According to r2SCAN meta-GGA, interstitial Cl in GaTi8N4 (space group I4/m) has a binding energy of one added Cl atom of -1.30 eV, a volume that one added Cl atom takes up of 18.4 Å³ and a change of the cell's net moment with one Cl atom added of 0.00 μB.